We ran PBEsol+D3(BJ) on a nanosheet of Sn2GeSSe5 (Cm, #8) (1-layer) (remark: doubtful) and found that its ionization potential is 5.88 eV.
We ran r²SCAN on the (001) face of YbTe (Fm-3m, #225) (thickness t = 6.2 Å) (remark: doubtful) and found that its average nearest-neighbor distance ⟨d_NN⟩ is 3.103 angstrom and its minimum atomic pair distance r_min is 3.103 angstrom.
When Ge substituting for Al in wurtzite AlN (P63mc) (1 in 24) is calculated with GGA-PBEsol, the total spin moment m_s of the cell is 0.924 μB and the maximum local spin moment is 0.189 μB.
We ran GGA-PBE on a neutral aluminum antisite on the phosphorus site (AlP) (next to 4 In) in In2Ga2AlP5 (Cm, #8) (30-atom simulation cell, with respect to the elemental phases) (remark: doubtful) and found that its defect formation enthalpy ΔH_f is 2.52 eV.
When BeZnO2 (Pmn2_1, #31) is calculated with GGA-PBEsol, the calculated energy gap is 2.31 eV.
We ran GGA-PBEsol on the (11-20) face of Na2Li2TeSe (R3m, #160) (thickness t = 7.1 Å) and found that its ionization potential is 4.63 eV.
When Sb substituting for Si in 3C-SiC (F-43m) (1 in 16) is calculated with PBE+D3(BJ) (remark: doubtful: it includes the strain energy of another functional's geometry), the substitution energy is 3.93 eV.
When a neutral S vacancy (next to 1 Cd and 3 Hg) in Cd2HgZnS4 (P3m1) (32-atom cell, from the pure elements) is calculated with PET-MAD-S 1.6+D3(BJ) (machine-learned potential), the defect formation enthalpy ΔH_f is 1.72 eV.
When γ-ZrH is calculated with GGA-PBEsol, the mean density of states in a window of roughly ±0.2 eV centred on E_F is 0.543 states/eV per atom and the avg. Fermi velocity v_F is 3.520 10⁵ m/s.
In the lab, undoped OsSi (cubic, P213) shows a band gap of 0.34 eV. We ran HSEsol on an iridium-on-osmium substitution (IrOs) (site 2 of 2) in OsSi (R3, #146) (12.5% Ir doping, +1% biaxial strain in the (111) plane) and found that its calculated largest gap near E_F is 0.578 eV, its calculated energy separation between the highest filled and lowest empty states is 0.000 eV, its total spin moment m_s of the cell is 0.988 μB and its maximum local spin moment is 0.220 μB.
We ran GGA-PBEsol on the (100) face of ordered MnSi0.5Ge0.5 (P2_1, #4) (thickness t = 4.6 Å) and found that its work function is 4.47 eV.
When a nanosheet of TlGa3Ge4Te4 (Cm, #8) (2-layer) is calculated with PBE+D3(BJ), the average nearest-neighbor distance ⟨d_NN⟩ is 2.548 angstrom, the z_max − z_min of the atomic positions is 20.30 angstrom and the average spacing between adjacent layers is 11.69 angstrom.